Formula	System	Theory	Remark	Transition-state energy referenced to the reactants at infinite separation [eV]	Activation energy from the adsorbed state [eV]	ΔE_rxn (separated reactants → adsorbed products) [eV]	net reaction energy with reactants and products at infinite separation [eV]
non-crystalline HfO₂ with 6.7 surface OH groups per square nanometer	reaction [C7H17NO2Si]H* + Hf(NMe2)4 → [C7H17NO2Si]Hf(NMe2)3* + HNMe2 (Hf(NMe2)4 = tetrakis(dimethylamido)hafnium) at a full inhibitor layer of (3-aminopropyl)triethoxysilane (bound by APTES + H* → SiC7H18NO2* + C2H6O; 1.7 per nm²), 1.19 nm² surface unit cell	optB88-vdW//r²SCAN+rVV10	not checked against measurements; one patch of a glass that a learned potential made	-0.40	0.80	-1.02	-0.50